Computed values

tetragonal perovskite BaTiO$_{3}$, +5.4% shear deformation between [100] and [001] by r2SCAN meta-GGA → median ħω of optical transitions 7.154 eV, E(ε) − E(0) 11.93 meV per atom, shearing stress 5.888 GPa
Nb2Co2SiGe (P-4m2), +1.2% uniaxial strain along [001] by DFT (PBEsol) → reciprocal of the direction-averaged inverse hole effective mass 0.559 m_0, E(ε) − E(0) 1.811 meV per atom, applied uniaxial stress (σ > 0 for tension) 3.297 GPa